Calculated properties

At the r2SCAN+rVV10 level, a full inhibitor layer of 1,3-diisopropylimidazol-2-ylidene (bound by IiPr → C9H15N2* + ½ H2) on clean TiN(100) (1.78 nm² periodic slab, molecular surface concentration 1.7 nm⁻²) (remark: its electronic state is in doubt) shows a mean length of the C-Ti bonds to the surface of 2.30 Å, a mean Bader charge of a molecule's largest adsorbed fragment of -0.62 e and a change in the cell's dipole moment from the uninhibited surface (positive if its positive end points outward) of 0.67 e Å.